Calculated properties

Si(001) surface covered with SiO2, Si dangling bond (backed by three Si, a model of the Pb1 centre) with N in place of the Si near the interface, depth in Si = 0.7 Å, relative to interface 2 by r²SCAN (remark: one site in one model; shallow levels aren't counted) -> Fermi-level-independent charge state within the band gap of Si 0.00 e
Si dangling bond (backed by two Si and one O) with B in place of the Si near the interface of HfO2 on Si(001), 0.6 Å above the lower Si(001)/HfO2 interface, in the Si, interface 2 by HISS (remark: one site in one model; shallow levels aren't counted) -> Fermi-level-independent charge state within the band gap of Si 0.00 e
H-decorated N dangling bond at an Si–N–Si site close to the Si3N4-on-Si(001) interface, depth in Si = 0.7 Å, relative to interface 1 by TASK (remark: one site in one model; shallow levels aren't counted; a lower structure may be missing) -> Fermi-level-independent charge state within the band gap of Si 0.00 e
an N dangling bond (backed by two Si) with Se in place of the N near the interface of Si4O5N2 on Si(001), 4.5 Å into the amorphous Si4O5N2 from interface 2 by HISS (remark: one site in one model; shallow levels aren't counted) -> Fermi-level-independent charge state within the band gap of Si 0.00 e
Si dangling bond (backed by two Si and one O) with added H near the interface of La-doped HfO2/SiO2 on Si(001), 0.4 Å above the lower Si(001)/SiO2 interface, in the Si, interface 4 by HISS (remark: one site in one model; shallow levels aren't counted; a lower structure may be missing) -> Fermi-level-independent charge state within the band gap of Si 0.00 e